Cs3CuF6 (P-1), at 2 GPa
functional: PBEsol
largest on-site spin moment: 1.115 μB